amorphous SiO2 with 4.1 OH per nm², Si atom (in C3H9O3Si; bonded to 3 O, and to O of the surface) of the adsorbed product of the step O-H* + SiPh(OMe)3 → O-Si(OMe)3* + C6H6, coverage 0.69 per nm²; r²SCAN+rVV10 (remark: one small patch, and a learned potential made the glass; the surface is metastable, as it has a lower form; the product may have lower forms); smallest bonded Si–O distance: 1.61 Å; largest bond length d(Si–O): 1.64 Å; adsorbate–substrate bond distance d(Si–O): 1.62 Å; height relative to the topmost heavy atom of the surface before adsorption: 0.2 Å
CH$_{2}$CH$_{2}$CH$_{2}$CH$_{2}$CH$_{2}$CH$_{2}$ ring adsorbed on Ru(10-15); rev-vdW-DF2; smallest bond length between C of the adsorbate and Ru of the surface: 2.49 Å; smallest bond length between H of the adsorbate and Ru of the surface: 1.99 Å; C-C bond length of the adsorbed species: 1.53 Å; intramolecular C–H bond length of the adsorbed species: 1.15 Å